Simulation summary

hexagonal SrAgAs [P63/mmc] by r2SCAN meta-GGA -> modulus of rigidity (G) 35.1 GPa, Young's modulus of elasticity 86.9 GPa, Poisson's ratio 0.24, mass per unit volume 6.01 g/cc, B 52.0 GPa, universal anisotropy index A^U 0.38